At the PBEsol ΔSCF on r2SCAN+rVV10 geometries level, a Cl atom (in BCl2; bonded to B; one of 2 alike) of the adsorbed product of the step O-H* + BCl3 → O-BCl2* + HCl on hydroxylated α-cristobalite SiO2(101) (single silanols, 4.9 OH/nm²) (surface coverage 0.61 nm⁻²) (remark: its lab check passed, but had no case like this; the product may have lower forms) shows a core-level Cl 2p3/2 binding energy (from the vacuum level of the adsorbate-free surface, calibrated to one measured line) of 205.88 eV. According to HSE06 ΔSCF on r2SCAN+rVV10 geometries, a surface Cl atom (bonded to Al of the adsorbate; 3.0 Å above the adsorbate-free surface's top heavy atom) beside reacted AlMe3 (split into C2H6AlCl (with Cl from the slab, with no bond to the surface) and CH3 (on Si)) on Si(111) with a full monolayer of Cl, one bound to each top Si atom (surface coverage 0.87 nm⁻²) (remark: its lab check passed, but had no case like this; other products may be lower) has a core-level Cl 2p3/2 binding energy (from the vacuum level of the adsorbate-free surface, calibrated to one measured line) of 204.20 eV. According to PBEsol ΔSCF on r2SCAN+rVV10 geometries, a Cl atom (in C10H10ClHf; bonded to Hf, and to Ru of the surface) of reacted HfCp2Cl2 (split into C10H10ClHf (on Ru) and Cl (on Ru)) on bare Ru(0001) slab (surface coverage 0.99 nm⁻²) (remark: its lab check passed, but had no case like this; other products may be lower) has a core-level Cl 2p3/2 binding energy (from the Fermi level, calibrated to one measured line) of 199.03 eV. At the r2SCAN ΔSCF on r2SCAN+rVV10 geometries level, a surface Cl atom (bonded to Al; level with the surface's top heavy atom; one of 7 alike) of chlorinated α-Al2O3(0001), with 5.1 terminal Cl and 5.1 bridging OH per nm² (remark: its lab check passed, but had no case like this) shows a core-level Cl 2p3/2 binding energy (from the vacuum level, calibrated to one measured line) of 205.65 eV.